Li2LuCu2Te4 (P-3m1) by r²SCAN+D4 => calculated VBM–CBM gap 0.00 eV
α-KrF2 (I4/mmm) by HSE06 => calculated VBM–CBM gap 4.93 eV